| formula | symmetry | case | functional | remark | result |
|---|---|---|---|---|---|
| monoclinic HfO2 | P21/c | interstitial B, charge 0, spin 1/2, about C1 symmetry, nucleus: O with 1 B at 1.50 Å and 3 Hf at 2.11 to 2.35 Å, 1.5 Å from the atom with the most spin | PBEsol on HSE06 geometries | this charge is never the stable one; the sign means little, as η is near 1 | quadrupolar coupling constant χ of oxygen-17 -3.38 MHz |
| silicon dangling bond back-bonded to three silicon atoms near the interface of Al₂O₃ with Si(001) | - | 0.9 Å into the Si from interface 1, the upper (001) face of Si against Al2O3, total charge 0, reaction: Si-H → bare Si + H in a nearby bond | RPBE | one path at one site in one model; the same calculation in HSE06 missed its lab check | energy barrier from the initial state to the transition state 1.73 eV |
| O_i in a-In-Ga-O (In:Ga = 1:5) | - | where at net charge 0 the defect is a peroxide dumbbell, its two O ends bound to Ga at 1.91/2.07 Å and 1.98/2.29 Å respectively | HSE06 (relaxed in HSE06) | a learned potential made the glass; not checked against measurements, and a related check on crystals missed; one site in one model | transition level ε(0/1−) measured down from the CBM 0.88 eV; transition level ε(1−/2−) measured down from the CBM 1.42 eV; transition level ε(0/2−) measured from the VBM 2.08 eV; transition level ε(0/1−) measured from the VBM 2.35 eV; transition level ε(1−/2−) measured from the VBM 1.81 eV |
| splitting of a free RhOCl₂ molecule into neutral RhCl₂ and O fragments | - | - | B2GP-PLYP-D3(BJ)//ωB97X-D3(BJ) | not checked against measurements | bond dissociation energy at 0 K 4.03 eV |
| α-quartz silica | P3₂21 | Cuᵢ, charge +2, spin 1/2, about C1 symmetry, nucleus: O with 2 Si at 1.63 to 1.67 Å, 2.4 Å from the atom with the most spin | hybrid DFT (HSE06) | - | oxygen-17 hyperfine interaction tensor eigenvalue closest to zero -8.98 MHz; oxygen-17 hyperfine interaction tensor eigenvalue with the middle absolute value -9.07 MHz; ¹⁷O principal hyperfine coupling constant (largest in magnitude) -18.5 MHz; core contribution to the ¹⁷O Fermi contact term 1.99 MHz |
| Sc-doped monoclinic Hf₀.₅Zr₀.₅O₂ (P21/c) with Sc on 6.25% of cation sites and charge-compensating vacancies on 1.56% of O sites | - | in-plane lattice fixed to the polar phase's (001) plane at 0% biaxial strain, most stable orientation of this phase, one Hf₁₅Zr₁₅Sc₂O₆₃ special quasirandom structure | DFT (r2SCAN) | not checked against measurements | shortest axis of the pseudocubic unit cell 5.051 angstrom; intermediate-length cell edge in the pseudocubic setting 5.257 angstrom; maximum pseudocubic lattice parameter 5.298 angstrom |
| isolated neutral Ar–Pt atom pair | - | lowest electronic state found, relative to the separated-atom limit | scalar-relativistic ωB97M-V | not checked against measurements; lacks spin-orbit coupling, which matters here | E_int at R = 2.8 Å 0.030 eV |
| gaseous TiHCl2⁺ | - | singlet, cation of: dichlorohydridotitanium | ωB97X-D3(BJ) | a ground state's spin is unsure | Hirshfeld charge of the titanium atom 0.89 e; Hirshfeld charge of the hydrogen atom -0.02 e; Hirshfeld (stockholder) charge of each Cl atom 0.07 e |
| NH₃-aided aqueous reaction of water with the GaP model cluster Ga(OH)₂(H₂O)-PH₂ that breaks the Ga–P bond | - | extra explicit H2O: 3, etchant: 1 mol/L, reaction type: hydrolysis | r²SCAN-D4/SMD//B3LYP-D4 | this method missed its lab check; the change with temperature is unreliable; the metal has fewer neighbors than in many solids, so may react far more easily than its film; the metal may hold too few waters; ωB97M-V's barriers on metals are below measured ones | log10 of the per-bond transition state theory rate in s⁻¹ at 80 °C in 1 M etchant 2.4 |
| bare Ru(0001) | - | inhibitor layer of HCOOH (bound by HCOOH → CHO2* + ½ H2), 1.57 nm² cell | rev-vdW-DF2//r²SCAN+rVV10 | r2SCAN+rVV10 missed its lab check on layers' densities and losses | saturation density of molecules, until sites are exhausted or further molecules bind over 1.2 eV more weakly than the first 7.6 molecules per nm² |
| Ta | Im-3m | randomly placed interstitial H atoms, 3.0 per 100 lattice sites | DFT-PBEsol | - | minimum interatomic distance r_min for H-H pairs 2.57 angstrom; shortest H–Ta distance 1.90 angstrom; minimum interatomic distance r_min for Ta-Ta pairs 2.76 angstrom |
| bare W(110) surface | - | surface W atom (bonded to 10 W, and to Si of the adsorbate; level with the adsorbate-free surface's top heavy atom) beside reacted SiMe2(NMe2)2 (split into C5H15N2Si (on W) and CH3 (on W)), adsorbate coverage of 0.88 per nm² | r²SCAN on r²SCAN+rVV10 geometries | other products may be lower | ground-state q_Bader(W) 0.01 e; Bader charge on W in the core-hole state, including the charge of the hole -0.64 e |